Simulation summary

With HSE06+D3, we obtain for BaV2O6·H2O (P212121) a heat of formation of -2.28 eV atom⁻¹.
With HSE06+D3, we obtain for B1 C1 Mo2 (Cmcm, #63) a heat of formation of -0.32 eV atom⁻¹.
With LAK, we obtain for zinc-blende CdTe a heat of formation of -0.63 eV atom⁻¹. In the lab, it shows a formation enthalpy of -100.8 kJ/mol, or -0.5224 eV/atom (cubic, 298 K).
Calculations on hexagonal HoMnO3 (P63cm, #185) with revPBE+D3 yield a heat of formation of -2.66 eV atom⁻¹.